Calculated properties

Re at the Σ19 symmetric tilt grain boundary of bcc Mo with boundary plane (116) and tilt axis [1$\bar{1}$0], one solute atom per 0.61 nm² by RPBE (remark: the same calculation in r2SCAN missed its lab check) => E$_{seg}$,min (from a bulk Mo substitutional site, negative if bound) -0.48 eV